bond scission of adsorbed AlH<sub>2</sub>Br that gives AlH<sub>2</sub>* and Br* on molybdenum (110) / harmonic transition-state theory on RPBE//rev-vdW-DF2 (remark: only an estimate, as no saddle converged) / log10 of the forward rate constant in s⁻¹ at 200 °C: 8.9 / log10 of the forward rate constant in s⁻¹ at 300 °C: 9.7 / log10 of the forward rate constant in s⁻¹ at 400 °C: 10.3 / log10 of the backward rate constant in site⁻¹ s⁻¹ at 300 °C and unit coverages: 8.2 / log10 of the reactive uptake coefficient per gas-surface collision at T = 300 °C: 0.0